## Cu2MnCl6 (Pnnm, #58)
r2SCAN+rVV10 results
net magnetic moment: 0.33 μB per atom

## dibarium nitride (R-3m, #166)
rev-vdW-DF2 results
net magnetic moment: 0.00 μB per atom

## Mg3Au2Hg (P4/mmm)
r2SCAN results
net magnetic moment: 0.00 μB per atom

## Li2GaVO4 (I-4m2)
r2SCAN results
net magnetic moment: 0.25 μB per atom

## LaAcTi2O6 (Imm2, #44)
r2SCAN results
remark: the magnetic order is undecided
net magnetic moment: 0.20 μB per atom

## Cs2CdBr2Cl2 (P21/m)
r2SCAN+rVV10 results
net magnetic moment: 0.00 μB per atom

## K3Mg4Se4Br3 (Pmc2_1, #26)
r2SCAN results
net magnetic moment: 0.00 μB per atom

## dicalcium plumbide (Pnma, #62)
r2SCAN+rVV10 results
net magnetic moment: 0.00 μB per atom